DFT results

quartz (SiO₂) (#154), Ga–Ge complex (Ga_Si–Ge_Si), q = -1 | DFT-r2SCAN | Bader charge of O (one atom 0.8 Å from the defect's centre): -1.27 e | Bader charge of O (one atom 2.3 Å from the defect's centre): -1.47 e | Bader charge of O (one atom 2.4 Å from the defect's centre): -1.50 e | Bader charge of O (one atom 2.7 Å from the defect's centre): -1.50 e | Bader charge of O (one atom 2.8 Å from the defect's centre): -1.47 e | Bader charge of O (mean over 2 atoms 3.0 Å from the defect's centre): -1.49 e